Compound  Case  Functional  Remark  Nuclear quadrupole coupling constant C_Q of ¹⁷O [MHz]
amorphous InGaZnO4 of low density (4.75 g/cm³)  O atom (bonded to 3 In at 2.02 to 2.12 Å), defect-free, quenched sample 3  LAK on r2SCAN geometries  such values missed their lab check; a learned potential made the glass  3.41